Simulation summary

compound, case, method, shortest distance from the molecule's H to the surface's Cu [Å], net Bader charge of the adsorbed molecule [e]
bare Cu(111) slab, "methoxo(methyl)bis(methylcyclopentadienyl)hafnium adsorbed, A = 1.48 nm² per cell", r2SCAN+rVV10, 1.98, 0.03